First-principles data

| formula | symmetry | theory | volume [A^3/atom] |
|---|---|---|---|
| F5In2Na3 | I4/mmm, no. 139 | SevenNet-l3i5 (machine-learned potential) | 17.9 |
| Ge4NiPt2Ru | Pm, no. 6 | PET-OMat-S (machine-learned potential) | 15.7 |